Al2InSb3 (space group Cc, no. 9), In 3d5/2 core level
functional: HSE
electron binding energy with the valence band edge Ev taken as zero: 441.37 eV

Mo3Se4S2 (space group P3m1), holes
functional: HSE06 + spin-orbit coupling
thermoelectric power at 600 K and a carrier density of 1e+18 cm⁻³: 633 uV/K
thermoelectric power at 600 K and a carrier density of 1e+19 cm⁻³: 439 uV/K
thermoelectric power at 600 K and a carrier density of 1e+20 cm⁻³: 243 uV/K
thermoelectric power at 600 K and a carrier density of 1e+21 cm⁻³: 84 uV/K